Computed values

Q: What does DFT (PBEsol) give for ZrWMo4N6 (zirconium tungsten molybdenum nitride) [P3m1, trigonal]?
A: The atomic volume is 10.2 Å3/atom.

Measurements on unstrained ZnS (sphalerite, F-43m) find a band gap of 3.6 eV.
Q: What does HSE06@PBE give for 10H-zinc sulfide [P6_3mc, hexagonal] (+0.8% biaxial strain in the (0001) plane)?
A: The calculated min. direct gap is 3.232 eV.

Q: What does DFT (r2SCAN) give for WAs2 [I4/mmm]?
A: The density of states N(E) averaged over approximately EF ± 0.2 eV is 0.607 states/eV per atom and the mean Fermi speed is 6.004 10⁵ m/s.

Q: What does MACE-MPA-0+D3(BJ) (machine-learned potential) give for ZrGeSi2O8 [C2] (C2 order with 50% unlike pairs)?
A: The formation energy is -2.71 eV/atom.

Task: estimate the PBE+D3(BJ) result for MoWP2Cl2 [P-6m2, hexagonal].
Answer: unit-cell parameter a 3.008 angstrom, unit cell dimension c 12.81 angstrom, ρ 6.824 g/cm^3 and nearest-neighbor distance averaged over all atoms 2.495 angstrom

Task: estimate the DFT (PBEsol) result for TaScBO [P-6m2, hexagonal].
Answer: formation energy -1.27 eV/atom

Q: What does PBE+U give for Ca3InNiO6 (calcium indium nickel oxide) [R-3c, rhombohedral]?
A: The unit-cell parameter a is 9.263 angstrom and the unit cell dimension c is 11.02 angstrom.

Q: What does DFT (r2SCAN) give for CsLaBi2O7 (cesium lanthanum bismuth oxide) [P4/mmm, tetragonal]?
A: The calculated band-gap energy is 0.00 eV.

Q: What does DFT (PBEsol) give for K4AsF [R-3m, rhombohedral] (remark: doubtful: the gap is so narrow that the bands may be inverted)?
A: The directionally averaged hole effective mass (harmonic mean) is 1.285 m₀.

Experiment gives NiPtF6 (R-3) a saturation moment per atom of 0.136 μB (LiSbF6 type, 4.2 K, magnetization vs 1/H).
Task: estimate the LDA+U result for NiPtF6 (nickel platinum fluoride) [R-3, rhombohedral].
Answer: total magnetic moment per atom 0.25 μB per atom

Task: estimate the DFT (PBEsol) result for Zr3Hf2O10 (zirconium hafnium oxide) [C2/m, monoclinic] (remark: doubtful).
Answer: directionally averaged hole effective mass (harmonic mean) 0.704 m₀

Task: estimate the PET-OMat-S (machine-learned potential) result for GdAgGe (gadolinium silver germanide) [P-62m, hexagonal] (+1.6% biaxial strain in the (0001) plane, other dimensions held).
Answer: strain energy Es 5.152 meV/atom and avg. in-plane stress (+ = tension) 2.288 GPa